## O1-NiO2
GW (G₀W₀@r2SCAN) results
calculated minimum direct band gap: 2.12 eV
QP weight at the VBM: 0.66
quasi-particle pole strength at the conduction band bottom: 0.67

## Cr2YHoO8 (#22)
DFT-HSE06 results
remark: 4f levels left out
calculated minimum direct band gap: 2.31 eV

## MnLiCs2O4 (#36)
DFT-HSE06 results
calculated minimum direct band gap: 3.75 eV

## CoCuLa2O6 (#148)
DFT-HSE06 results
calculated minimum direct band gap: 2.11 eV

## CaCrP2O8 (#147)
DFT-HSE06 results
calculated minimum direct band gap: 1.98 eV

## ThPbK2Te4 (#10)
DFT-HSE06 results
calculated minimum direct band gap: 1.97 eV
bandgap calculated with spin–orbit coupling (SOC): 1.61 eV
calculated direct band gap with SOC: 1.82 eV

## MnTeO3 (#62)
DFT-HSE06 results
calculated minimum direct band gap: 4.12 eV
bandgap calculated with spin–orbit coupling (SOC): 3.95 eV

## Fe2BaF8 (#5)
r2SCAN+U results
calculated minimum direct band gap: 3.90 eV

## C32H34Cl4O6W2 (#2)
DFT-HSE06 results
calculated minimum direct band gap: 3.06 eV
bandgap calculated with spin–orbit coupling (SOC): 3.03 eV
calculated direct band gap with SOC: 3.05 eV

## PbHg2Cl6 (P-1)
DFT-HSE06 results
calculated minimum direct band gap: 3.86 eV
bandgap calculated with spin–orbit coupling (SOC): 3.44 eV
calculated direct band gap with SOC: 3.75 eV

## CaFe2CmO6 (P-1)
DFT-HSE06 results
calculated minimum direct band gap: 1.00 eV

## LiLaTe2 (Pmmn)
DFT-HSE06 results
calculated minimum direct band gap: 1.33 eV
bandgap calculated with spin–orbit coupling (SOC): 1.11 eV
calculated direct band gap with SOC: 1.16 eV

## Cs2Mo3O19P5 (#11)
DFT-HSE06 results
calculated minimum direct band gap: 1.24 eV

## K3PdF6 (P21/c)
DFT-HSE06 results
calculated minimum direct band gap: 2.85 eV

## GaCe2LiS5 (#36)
DFT-HSE06 results
calculated minimum direct band gap: 2.29 eV

## ZnSiF6 (#148)
GW (G₀W₀@r2SCAN) results
calculated minimum direct band gap: 11.54 eV
QP weight at the VBM: 0.83
quasi-particle pole strength at the conduction band bottom: 0.89
bandgap calculated with spin–orbit coupling (SOC): 11.34 eV
calculated direct band gap with SOC: 11.53 eV

## Mg2Nb2O7 (P-1)
DFT-HSE06 results
calculated minimum direct band gap: 5.02 eV
bandgap calculated with spin–orbit coupling (SOC): 4.99 eV

## BaNa4Sb2 (#166)
DFT-HSE06 results
calculated minimum direct band gap: 1.44 eV
bandgap calculated with spin–orbit coupling (SOC): 1.26 eV
calculated direct band gap with SOC: 1.26 eV

## CsTeSe3 (#14)
DFT-HSE06 results
calculated minimum direct band gap: 1.62 eV
bandgap calculated with spin–orbit coupling (SOC): 1.27 eV
calculated direct band gap with SOC: 1.48 eV

## C6H8Cl2F3N3 (#63)
DFT-HSE06 results
calculated minimum direct band gap: 3.61 eV
bandgap calculated with spin–orbit coupling (SOC): 3.61 eV

## MgRa2F6 (#139)
DFT-r2SCAN results
calculated minimum direct band gap: 7.39 eV
bandgap calculated with spin–orbit coupling (SOC): 7.29 eV

## W2LuCsO8 (#13)
DFT-HSE06 results
calculated minimum direct band gap: 4.95 eV
bandgap calculated with spin–orbit coupling (SOC): 4.91 eV
calculated direct band gap with SOC: 4.91 eV

## BiDySr2O6 (#148)
DFT-r2SCAN results
remark: 4f levels left out
calculated minimum direct band gap: 2.97 eV
bandgap calculated with spin–orbit coupling (SOC): 2.90 eV
calculated direct band gap with SOC: 2.99 eV

## C8H12N2NiO4S (#26)
DFT-HSE06 results
calculated minimum direct band gap: 4.99 eV

## C10H17N3O5 (#2)
DFT-HSE06 results
calculated minimum direct band gap: 4.67 eV
bandgap calculated with spin–orbit coupling (SOC): 4.64 eV

## Re3Se4Br (#14)
DFT-HSE06 results
calculated minimum direct band gap: 2.26 eV
bandgap calculated with spin–orbit coupling (SOC): 1.97 eV
calculated direct band gap with SOC: 2.06 eV

## AuNa5O2Se (#123)
DFT-HSE06 results
calculated minimum direct band gap: 3.04 eV
bandgap calculated with spin–orbit coupling (SOC): 2.67 eV
calculated direct band gap with SOC: 2.93 eV

## C16H26N2S2 (#2)
DFT-HSE06 results
calculated minimum direct band gap: 4.19 eV
bandgap calculated with spin–orbit coupling (SOC): 4.06 eV

## MoW2Te4Se2 (#156)
r2SCAN+rVV10 results
calculated minimum direct band gap: 0.21 eV
bandgap calculated with spin–orbit coupling (SOC): 0.00 eV

## Tb3O2(SeO3)2Cl (Pnma)
DFT-r2SCAN results
remark: 4f levels left out
calculated minimum direct band gap: 4.56 eV

## RhCoLa2O6 (#14)
DFT-HSE06 results
calculated minimum direct band gap: 1.29 eV

## Zn4TlSb3O12 (#146)
DFT-HSE06 results
calculated minimum direct band gap: 3.99 eV
bandgap calculated with spin–orbit coupling (SOC): 3.30 eV
calculated direct band gap with SOC: 3.98 eV